Simulation summary

- orthorhombic AuTaS<sub>3</sub> in Cmcm: MACE-MPA-0 (machine-learned potential) Debye temperature Θ<sub>D</sub> from the average sound velocity 237.2 K
- trigonal Sc<sub>3</sub>CuAg<sub>2</sub>Se<sub>6</sub> in P-31m: MACE-MPA-0 (machine-learned potential) Debye temperature Θ<sub>D</sub> from the average sound velocity 194.9 K
- monoclinic Y<sub>3</sub>Sc<sub>2</sub> in C2/c: GGA-PBEsol Debye temperature Θ<sub>D</sub> from the average sound velocity 281.6 K
- Mg4Cd4S4TeSe3 in I4/mmm: PET-MAD-S 1.6 (machine-learned potential) Debye temperature Θ<sub>D</sub> from the average sound velocity 319.7 K
- tetragonal TaMoWAl in I4/mmm: EAM (force field) (remark: doubtful: it relaxed to a cell whose proportions differ from the given one's by over 8%) Debye temperature Θ<sub>D</sub> from the average sound velocity 320.8 K
- orthorhombic SrLa<sub>5</sub>Ag<sub>6</sub> in Cmmm: GGA-PBEsol Debye temperature Θ<sub>D</sub> from the average sound velocity 172.3 K
- hexagonal La<sub>12</sub>PdAuIn<sub>4</sub> in P-62m: HISS Debye temperature Θ<sub>D</sub> from the average sound velocity 161.0 K
- orthorhombic Ti<sub>3</sub>MoCo<sub>2</sub>Si<sub>3</sub> in Amm2: GGA-PBEsol Debye temperature Θ<sub>D</sub> from the average sound velocity 584.4 K
- tetragonal Rb<sub>2</sub>TeBr<sub>4</sub>I<sub>2</sub> in I4/m: GGA-PBEsol Debye temperature Θ<sub>D</sub> from the average sound velocity 102.0 K
- orthorhombic GaB<sub>2</sub>P<sub>3</sub> in Imm2: SevenNet-l3i5 (machine-learned potential) Debye temperature Θ<sub>D</sub> from the average sound velocity 614.3 K
- orthorhombic GaAl<sub>2</sub>PSb<sub>2</sub> in Imm2: r²SCAN Debye temperature Θ<sub>D</sub> from the average sound velocity 334.8 K
- monoclinic Cs<sub>2</sub>CaZn<sub>2</sub>Se<sub>3</sub>S in Cm: HSE Debye temperature Θ<sub>D</sub> from the average sound velocity 203.5 K